DFT results

formula & space group & system & functional & result & experimental value \\
\hline
lead dioxide & No. 62 & (100) facet, 12.2 Å film & PBEsol+D3(BJ) & calculated band gap E$_g$ 0.0 eV & bulk PbO2 (β, P42/mnm): optical gap 1.7 eV \\
Pt$_2$Ni$_3$B$_2$ & No. 12 & - & DFT (PBEsol) & near-Fermi-level density of states (DOS, window half-width ≈ 0.2 eV) 0.494 states/eV per atom; Hill-averaged shear modulus G$_H$ 76.27 GPa; aggregate Young's modulus Y (VRH) 208.7 GPa; ν (Hill average) 0.368; longitudinal wave velocity of the polycrystalline aggregate 5.207 km/s; polycrystalline shear wave velocity 2.377 km/s & - \\